Computed values

Co2TmGe2(105) surface [I4/mmm] by r²SCAN -> surface energy 1.43 J/m²
Cs3OCl [Pnma] by r²SCAN -> net magnetic moment 0.00 μB per atom
AlGaBaTe4 [P4/nbm] by r2SCAN+rVV10 -> density 5.06 g/cm³, energy above competing phases 0 meV/atom, cohesive energy 3.70 eV/atom
BiPd2Th2 [P4/mbm] by r²SCAN -> volume 24.7 Å³ per atom
MgSc2O(20-23) surface [P63/mmc] by r²SCAN -> surface energy 1.20 J/m²
Al9Co2Sr(21-30) surface [P6/mmm], spin polarisation off by r²SCAN -> surface energy 1.53 J/m²
Sc3InO6 [R-3] by r²SCAN -> net magnetic moment 0.00 μB per atom
Al4MnGd [Cmcm] by r²SCAN -> volume 18.2 Å³ per atom
Ta3GdO9 [C2/c] by HSE06 -> theoretical least direct gap 5.85 eV, theoretical band gap with spin-orbit coupling 5.76 eV
As8Se3S9 [P-1] by DD-RSH-CAM -> theoretical band gap by DD-RSH-CAM 1.50 eV
InNi2Y2 [Cmmm] by r2SCAN+rVV10 -> elongation of the equilibrium shape 1.07, flatness of the equilibrium shape 1.01, share of the equilibrium shape on its main form of face 36 %, mean surface energy of the equilibrium shape 1.488 J/m², formation energy of a 5 nm particle -0.299 eV per atom, sphericity of the equilibrium shape 0.95
Ti2C [Fd-3m], interstitial Si by r²SCAN -> binding energy of one added Si atom -0.77 eV, volume that one added Si atom takes up 18.2 Å³, change of the cell's net moment with one Si atom added 0.00 μB